DFT results

We ran RPBE on Al located at the Σ7 (321)[-111] symmetrical tilt grain boundary in body-centred cubic Mo (Γ = 1/0.93 atoms/nm²) (remark: the same calculation in r2SCAN missed its lab check) and found that its segregation energy at the most stable site, relative to a substitutional site in bulk Mo (negative = favorable segregation) is -0.34 eV.